We ran DFT-HSE06 on Cr on As's site in As2Se3 [C2/m] (on the 4i site with 6 Se neighbours at a mean 2.68 Å) and found that its nearest-neighbour distance dNN of Cr (neighbour: Se), charge 0 is 2.52 Å and its magnitude of the Cr displacement from its lattice site for defect charge 0 is 0.16 Å.